| Crystal | Symmetry | System | Method | Remark | Result |
|---|---|---|---|---|---|
| MgFe$_2$P$_2$O$_8$ | P1, No. 1 | neutral magnesium self-interstitial, calculated in a cell of 26 atoms | PBEsol+SOC | - | net spin magnetization integrated over the cell 13.99 μ_B; maximum local spin moment 3.462 μ_B; maximum on-site orbital magnetic moment (absolute value) 0.142 μ_B |
| Sc$_3$InAl$_2$N$_6$ | P2/m, No. 10 | neutral aluminum vacancy defect, calculated in a cell of 24 atoms | TASK | doubtful: the cell, or its vacuum, may be too small for this result | net spin magnetization integrated over the cell 1 μ_B; maximum local spin moment 0.276 μ_B |
| CaV$_2$O$_4$ | I4$_1$/amd, No. 141 | titanium-on-vanadium substitution, 1/8 substitution | r2SCAN+rVV10 | - | net spin magnetization integrated over the cell 1 μ_B; maximum local spin moment 1.951 μ_B |
| ScAl$_2$B$_3$N$_6$ | Cm, No. 8 | oxygen-on-nitrogen substitution (site 3 of 6), dopant: O, 16.7% | mTASK | - | net spin magnetization integrated over the cell 1 μ_B; maximum local spin moment 0.459 μ_B |
| MoO$_2$Cl$_2$ | Cc, No. 9 | neutral molybdenum self-interstitial, calculated in a cell of 30 atoms | LDA | - | net spin magnetization integrated over the cell 2.003 μ_B; maximum local spin moment 2.580 μ_B |
| SrBiO$_3$ | R3, No. 146 | neutral interstitial lithium atom, calculated in a cell of 30 atoms | r2SCAN | - | net spin magnetization integrated over the cell 1.001 μ_B; maximum local spin moment 0.157 μ_B |
| Ru$_2$Cl$_5$I | Amm2, No. 38 | manganese-on-ruthenium substitution, 1/8 substitution | HSE06 | doubtful | net spin magnetization integrated over the cell 3 μ_B |
| B1 GaN | - | vanadium-on-gallium substitution, 1/16 substitution | r2SCAN | - | net spin magnetization integrated over the cell 1.987 μ_B; maximum local spin moment 1.706 μ_B |
| Ga2TeSe | - | neutral Ga-on-Te antisite in a sheet, 32-atom cell | LDA | doubtful | net spin magnetization integrated over the cell 0.000 μ_B; maximum local spin moment 0.000 μ_B |
| AgBC$_4$N$_4$ | P-43m, No. 215 | zirconium-on-silver substitution, 1/4 substitution | r2SCAN+rVV10 | - | net spin magnetization integrated over the cell 1 μ_B; maximum local spin moment 0.317 μ_B |
| KErS$_2$ | R-3m, No. 166 | lanthanum-on-erbium substitution, 1/7 substitution | PBEsol | - | net spin magnetization integrated over the cell 18 μ_B; maximum local spin moment 2.780 μ_B |
| In$_7$P$_2$As$_3$Sb$_2$ | Cm, No. 8 | iron-on-indium substitution (site 1 of 7), 1/21 substitution | optB86b-vdW | doubtful: the moment doesn't fit the electron count, so bands are partly filled on this k-mesh | net spin magnetization integrated over the cell 3.197 μ_B; maximum local spin moment 2.754 μ_B |
| NbMoCoAl9 | P312 | neutral Nb-on-Al antisite (site 1 of 4), 36-atom cell | MS0 | doubtful | net spin magnetization integrated over the cell 3.468 μ_B |
| SnGe$_3$Si$_2$N$_8$ | R-3m, No. 166 | neutral silicon vacancy defect, calculated in a cell of 56 atoms | PBEsol | doubtful: the moment doesn't fit the electron count, so bands are partly filled on this k-mesh | net spin magnetization integrated over the cell 3.414 μ_B; maximum local spin moment 0.394 μ_B |
| MgAg$_2$MnO$_4$ | P2/m, No. 10 | neutral silver vacancy defect (site 1 of 2), calculated in a cell of 32 atoms | TASK | - | net spin magnetization integrated over the cell 11 μ_B; maximum local spin moment 3.185 μ_B |
| NaYCo$_4$O$_8$ | F-43m, No. 216 | platinum-on-cobalt substitution, 1/8 substitution | PBEsol | doubtful: the moment doesn't fit the electron count, so bands are partly filled on this k-mesh | net spin magnetization integrated over the cell 0.569 μ_B; maximum local spin moment 0.105 μ_B |